Simulation summary

| formula | symmetry | case | method | remark | result |
|---|---|---|---|---|---|
| otherwise clean Ge(001)-(2×1) surface | - | reaction SiHCl2* → SiHCl* + Cl* (decomposition of an adsorbed fragment; the group's Cl moves to a surface Ge atom that is bonded to its site, and its Si atom bonds to a surface Ge atom that is bonded to its site) at neighbouring atoms of two dimers in one row (Ge-SiHCl2 and Ge-H), 2.56 nm² cell | HSE06-D3(BJ)//r2SCAN+rVV10 | not checked against measurements; a state with two lone dangling bonds may have a lower, spin-polarized form; the reference surface relaxed to a lower form | reaction energy 0.35 eV |
| Si/Ce-codoped Hf$_{0.5}$Zr$_{0.5}$O$_{2}$ in the antipolar Pbca phase, 6.25 cation% Si and 6.25 cation% Ce | - | stress-free, one quasi-random Hf14Zr14Si2Ce2O64 cell | r2SCAN+rVV10 | - | Bader charge of Si (average) 3.27 e; Bader charge of Hf (average) 2.73 e; Bader charge of Zr (average) 2.69 e; Bader charge of Ce (average) 2.41 e; Bader charge of O (average) -1.36 e |
| Si-terminated HfSi(210) slab with SiBrI$_{2}$ adsorbed (bulk axes b < c < a) | - | - | rev-vdW-DF2 | some starts fell apart, so it may be short-lived | net Bader charge of the adsorbate -0.74 e; ΔWF on adsorption, 1.07 nm² per adsorbate 0.43 eV; top harmonic vibrational frequency of the adsorbed species 376 cm^-1 |
| amorphous indium gallium oxide with an atomic In:Ga ratio of 3:1 | - | O atom (bonded to 3 In at 2.04 to 2.15 Å) (the lower in coupling of 2 such), defect-free, quenched sample 6 | r2SCAN with semicore states | such values missed their lab check; a learned potential made the glass; the sign means little, as η is near 1 | ¹⁷O QCC (C_Q) -4.80 MHz |
| zinc-blende GaAs | F-43m | interstitial W, charge +1, spin 1/2, about C3v symmetry, nucleus: Ga with 4 As at 2.44 to 2.48 Å, 4.68 Å from the atom with the most spin, mean of 6 alike | PBEsol on HSE06 geometries | the isotropic part lacks core polarization | isotropic hf interaction constant a of ⁶⁹Ga -10.7 MHz; b(⁶⁹Ga) (axial hf term, A∥ = a + 2b) -0.38 MHz |
| aluminum trifluoride | - | F recoil, α-AlF3 structure, bonded to 2 Al, 176-atom cell at 0 K, kicked about 3° off the line of one of its bonds, away from that neighbour, 29° from pointing at a bonded neighbour, 57° from the c axis, on a line that passes 0.8 Å from the F atom 5.0 Å ahead, one trajectory after a recoil of 39.1 eV | HSE06 on r2SCAN geometries | not checked against measurements | maximum potential energy along the trajectory relative to the perfect crystal 28.97 eV |
| diamond cubic elemental silicon | Fd$\bar{3}$m | Au$_{\mathrm{Si}}$–Na$_{\mathrm{i}}$ complex, charge -1, spin 1/2, about C1 symmetry, nucleus: Si with 3 Si at 2.32 to 2.40 Å, 1 Au at 2.46 Å and 1 Na at 2.76 Å, 3.85 Å from the atom with the most spin | PBEsol on HSE06 geometries | rough, as it's sensitive to the k-mesh; the isotropic part lacks core polarization | isotropic HFCC of ²⁹Si -25.7 MHz; axial spin-dipolar term b of the ²⁹Si A-tensor (A∥ = a$_{iso}$ + 2b) -7.52 MHz |
| amorphous indium zinc oxide with an atomic In:Zn ratio of 2:1 | - | O atom (bonded to 3 In; 3.11 Å from the defect) at an O vacancy holding one H (charge +1; as H on metal; the missing O was bonded to 3 In and 1 Zn; nearest metals In at 2.1 Å, In at 2.2 Å, In at 2.5 Å, Zn at 2.7 Å and In at 3.6 Å) | LAK on r2SCAN geometries | such values missed their lab check; a learned potential made the glass; includes a lasting rearrangement of the glass | ¹⁷O QCC (C_Q) 3.72 MHz |
| monoclinic hafnium dioxide | P2$_{1}$/c | N$_{\mathrm{O}}$–Li$_{\mathrm{i}}$ complex, charge +1, spin 1/2, on the O site with 3 Hf at a mean 2.08 Å, about C1 symmetry, nucleus: O with 3 Hf at 2.05 to 2.14 Å, 2.81 Å from the atom with the most spin | hybrid DFT (HSE06) | this charge is never the stable one | oxygen-17 hyperfine interaction tensor eigenvalue closest to zero -3.24 MHz; principal component of A(¹⁷O) with the second-largest magnitude -3.44 MHz; largest-magnitude principal value of the ¹⁷O hyperfine tensor -19.4 MHz; A$_{iso}$^core(¹⁷O) 4.31 MHz |
| SiC (4H polytype, (0001) surface, each top Si singly H-terminated) | - | etch step (*C)3Si• + ClF3(g) → (*C)3SiF + ClF2(g) (the dangling bond taking F from ClF3), 0.98 nm² cell | HSE06-D3(BJ)//r2SCAN+rVV10 | not checked against measurements; a structure isn't fully relaxed; on the hexagonally stacked one of this polytype's two terraces | ΣE(isolated products) − ΣE(isolated reactants) -4.53 eV |
| O vacancy decorated with NH near the interface of amorphous HfO$_{2}$ on amorphous In$_{2}$O$_{3}$ | - | 5.4 Å into the amorphous HfO2 from interface 1 | HISS | one site in one model; shallow levels aren't counted; the passivant doesn't stay bonded at the defect; the defect moves or rebonds away from this site; a nearby site is lower; a lower state of another sort isn't counted; includes a wider rearrangement of the stack; a more oxidized form may be more stable; its depth differs with its charge | stable charge state at the VBM of amorphous In$_{2}$O$_{3}$ 6 e |
| MoOBr on the Mo/Si-terminated (110) surface of tetragonal MoSi$_{2}$ | - | - | RPBE//rev-vdW-DF2 | the same calculation in rev-vdW-DF2 missed its lab check | adsorption energy E$_{ads}$ (negative = bound) -4.14 eV; formation energy ΔE$_{f}$ with respect to solid molybdenum and gaseous HBr, H$_{2}$O and H$_{2}$ -1.47 eV |
| tetragonal niobium trialuminide | I4/mmm | yttrium diffusion via vacancies, on Al's site, paired with a vacancy of Al, rich limits set by the pure elements or spontaneous vacancies, ignoring other compounds | optB86b-vdW on r2SCAN geometries | the same calculation in r2SCAN missed its lab check; diffusion in real samples may be far faster | Q with thermal equilibrium vacancies (Nb-rich limit) 2.92 eV; Q with thermal equilibrium vacancies (Al-rich limit) 3.48 eV |
| wurtzite cadmium(II) sulfide | P6$_{3}$mc | Pd$_{\mathrm{i}}$ | DD-RSH-CAM | a lower state may be missing; this method missed its lab check on levels | full width at half maximum of the emission band at 300 K for electron capture at charge +1 0.37 eV |
| β-trisilicon tetranitride | - | C$_{\mathrm{Si}}$–Ti$_{\mathrm{Si}}$ complex, in its lowest form at each charge | DD-r2SCAN | not checked against measurements | lowest eigenvalue of the elastic dipole tensor in charge state 0 (positive for lattice expansion) -14.2 eV; P$_{2}$ (q = 0), elastic dipole tensor eigenvalue with P$_{1}$ ≤ P$_{2}$ ≤ P$_{3}$ (positive for expansion) -5.4 eV; elastic dipole tensor, max. principal value (q = 0, > 0 for expansion) -2.5 eV |
| CH$_{2}$ adsorbate on Ru(0001) with a preadsorbed Me-amd density of 3.1 nm⁻² | - | 1.59 nm² cell, Me-amd: N,N'-dimethylacetamidinate | optB88-vdW//rev-vdW-DF2 | the same calculation in rev-vdW-DF2 missed its lab check on clean surfaces | ΔE$_{form}$ (ref. CH$_{4}$(g) and H$_{2}$(g)) 0.71 eV |
| Pt in place of one Ni atom 1.7 Å below the ferromagnetic Ni(100) surface | - | - | RPBE on rescaled rev-vdW-DF2 geometries | the same calculation in rev-vdW-DF2 missed its lab check on pure metals | ΔE for host + Pt(s) → host with Pt replacing one Ni + Ni(s, ferromagnetic) -0.18 eV; E$_{seg}$ (vs. equivalent site 5.2 Å deep, negative when this site is preferred) 0.04 eV |
| second intermediate minimum on the reaction path for Si–N bond rupture by H2O with NH$_{3}$ assistance in the water-solvated SiN_x model cluster Si(NHSiH$_{3}$)(OH)$_{2}$-NHSiH$_{3}$ | - | 3 further explicit waters, etchant at 1 mol/L, associative path; at this point: adduct | ωB97M-V/SMD//B3LYP-D4 | - | Wiberg bond index (WBI) for the Si-N bond to the departing group 0.31; intrinsic atomic orbital partial charge on the central silicon atom 1.80 e; IAO-derived partial atomic charge on the N being displaced -0.94 e |
| reactant complex of the gas-phase protolysis Ni(EtCp)2 + N2H4 → Ni(NH2NH)(EtCp) + EtCpH | - | triplet; EtCpH: 1-ethylcyclopentadiene | ωB97X-D3(BJ) | - | r(H–C) for the bond made in the reaction 2.68 Å; Mayer bond order (MBO) of the H–C bond created during the reaction 0.00 |
| gas-phase ligand exchange MoH2(EtCp)2 + AlH3 → MoH3(EtCp) + AlH2(EtCp) | - | - | ωB97M-V//ωB97X-D3(BJ) | - | tunneling factor κ from the Eckart model at 100 °C for the triplet pathway's highest transition state 1; tunneling factor κ from the Eckart model at 200 °C for the triplet pathway's highest transition state 1; tunneling factor κ from the Eckart model at 300 °C for the triplet pathway's highest transition state 1; tunneling factor κ from the Eckart model at 400 °C for the triplet pathway's highest transition state 1 |
| cubic cobalt disilicide | Fm$\bar{3}$m | Ar at a vacancy trap on the Si sublattice | PBEsol on rescaled r2SCAN geometries | not checked against measurements | log₁₀ c$_{v}$ for 50% Ar trapping at 100 °C (c$_{v}$ in vacancies per host atom) -31.9; log₁₀ c$_{v}$ for 50% Ar trapping at 400 °C (c$_{v}$ in vacancies per host atom) -17.6; log₁₀ c$_{v}$ for 50% Ar trapping at 800 °C (c$_{v}$ in vacancies per host atom) -10.9 |
| bulk-phase Fe | Im-3m | etch reaction Fe(s) + 2 HCl(g) + NH3(g) → FeCl2(NH3)(g) + H2(g) | r2SCAN+rVV10 | - | overall energy of reaction per atom etched -0.72 eV |
| amorphous In-Ga-Zn oxide (In:Ga:Zn = 1:3:6) | - | Ga atom (bonded to 4 O; 3.09 Å from the defect) at interstitial H (charge +1; as a hydroxyl; nearest metals Zn at 2.3 Å, Ga at 2.5 Å, Ga at 2.6 Å, Zn at 2.7 Å and Ga at 3.1 Å) | HSE06 on r2SCAN geometries | such values missed their lab check; a learned potential made the glass | nuclear quadrupole coupling constant C_Q of ⁷¹Ga 16.6 MHz |
| HfO$_{2}$ on Al$_{2}$O$_{3}$ (both amorphous) | - | O atom (bonded to 4 Hf at 2.02 to 2.80 Å; 6.0 Å from the defect's centre; 5.5 Å into the amorphous HfO2 from the interface) at an O vacancy (charge -2; 0.5 Å into the amorphous HfO2 from the interface) in a stack | HSE06 ΔSCF | atoms' shifts narrowly missed their lab check; one small model of the interface; includes a wider rearrangement of the stack | O 1s binding energy shift with respect to the same atom without the defect -0.48 eV |
| bare Rh(111) | - | C atom (bonded to 2 H and 2 C; one of 2 alike) of intact adsorbed Ru(EtCp)2, coverage 1.01 per nm² | r2SCAN ΔSCF on r2SCAN+rVV10 geometries | not checked against measurements; partly dissociated, with a bond stretched by over 18% | core-level C 1s binding-energy shift (relative to C bonded to 2 H and 2 C in gaseous Ru(EtCp)2, after adding the adsorbate-free surface's work function) -0.47 eV; initial-state part of the C 1s shift (relative to C bonded to 2 H and 2 C in gaseous Ru(EtCp)2, after adding the adsorbate-free surface's work function) 1.56 eV; final-state (screening) part of the C 1s shift (relative to C bonded to 2 H and 2 C in gaseous Ru(EtCp)2, after adding the adsorbate-free surface's work function) -2.03 eV |
| amorphous indium zinc oxide with an atomic In:Zn ratio of 1:5 | - | O atom (bonded to 2 In and 2 Zn; 3.80 Å from the defect) at interstitial H (charge -1; as a hydroxyl; nearest metals Zn at 2.4 Å, Zn at 2.4 Å, Zn at 2.7 Å, Zn at 2.7 Å and Zn at 3.0 Å) | DFT (r2SCAN) | not checked against measurements; a learned potential made the glass; it may ionize in a larger cell; metals trap two of the electrons, and in HSE06 such forms are almost never as stable as charge +1; includes a lasting rearrangement of the glass; without the cell's charged background, about 0.2 eV higher per unit of positive charge; with the core hole its sign may differ | initial-state contribution to the O 1s binding energy shift from the average over O atoms in the defect-free film 0.38 eV; initial-state O 1s core-level shift (CLS) from the same atom's binding energy in the pristine structure 0.09 eV |
| amorphous gallium zinc oxide with an atomic Ga:Zn ratio of 1:1 | - | O atom (bonded to 1 Ga and 3 Zn; 2.93 Å from the defect) at interstitial H (charge -1; as H on metal; nearest metals Zn at 1.6 Å, Ga at 1.8 Å, Zn at 2.4 Å, Ga at 3.0 Å and Zn at 3.1 Å) | LAK on r2SCAN geometries | such values missed their lab check; a learned potential made the glass; usually not the lowest form at this charge | ¹⁷O QCC (C_Q) -2.58 MHz |
| wurtzite aluminium nitride | - | Pt$_{\mathrm{Al}}$, charge 0, spin 3/2, about C3v symmetry, nucleus: Al with 4 N at 1.87 to 1.89 Å, 3.1 Å from the atom with the most spin, mean of 3 alike | hybrid DFT (HSE06) | the isotropic part lacks core polarization | smallest-magnitude principal value of the ²⁷Al hyperfine tensor -0.12 MHz; aluminum-27 A-tensor principal value ranked second by magnitude 0.50 MHz; largest-magnitude principal component of A(²⁷Al) 1.64 MHz |
| wurtzite-structure AlN containing 2.08 at.% lithium and 4.17 at.% hafnium relative to total cations | - | stress-free, one quasi-random Al45Hf2LiN48 cell, lowest unconstrained path found for polarization reversal in 48 formula units | DFT (PBEsol) | not checked against measurements | ferroelectric switching barrier 79.0 meV per formula unit |
| wurtzite AlN with Ca on 8.33% of the cation sites and Hf on 8.33% of the cation sites | - | (0001) film at 0% biaxial strain, one quasi-random Al40Ca4Hf4N48 cell, uniform polarization reversal through the layered hexagonal structure | DFT-LDA | the same calculation in r2SCAN+rVV10 missed its lab check; real films switch at far lower fields | intrinsic E$_{c}$ from the steepest slope of the path (forward) 29.4 MV/cm; intrinsic coercive field for backward switching, from the steepest slope of the energy path 28.0 MV/cm |
| oxidation of the SiH$_{3}$-H Si-H bond by H$_{2}$O$_{2}$ in F⁻-containing aqueous solution | - | 3 further explicit waters, etchant at 1 mol/L, its parts already together, an alternative to the lowest path found, multistep oxidation | DLPNO-CCSD(T)/CBS//B3LYP-D4 plus ωB97M-V/SMD solvation | this method missed its lab check | Δ‡G at 25 °C (greatest increase from the reactants or any preceding local minimum) 121.3 kJ/mol |
| AlH(CH$_{3}$) on EtCp-precovered (3.0 nm⁻²) Al/Ni-terminated NiAl(110) | - | 1.64 nm² cell | optB88-vdW//rev-vdW-DF2 | the same calculation in rev-vdW-DF2 missed its lab check on clean surfaces; an adsorbed state may be short-lived; the clean surface's cell may differ in width | weakening of adsorption relative to the clean surface (positive if weaker) 0.60 eV |